Within r²SCAN+rVV10 shifted to the HSE06 gap, monoclinic C17H19NO2S (Cc, monoclinic) is found to have a static refractive index n(0) of 1.80, a high-frequency relative permittivity of 3.24, a refractive index at 589 nm of 1.87, a long-wavelength birefringence of 0.289, a birefringence value (Δn) at λ = 589 nm of 0.389 and a reciprocal dispersive power of 13.

Within r2SCAN, orthorhombic GaZn2Zr3 (Cmmm, orthorhombic) is found to have a Re(ε) at 633 nm of 1.9 and an ε_2 at 633 nm of 18.